| compound | symmetry | method | net magnetic moment μ [μB per atom] |
|---|---|---|---|
| tetragonal CsRbIrCl4Br2 | I-4m2 | r2SCAN | 0.1 |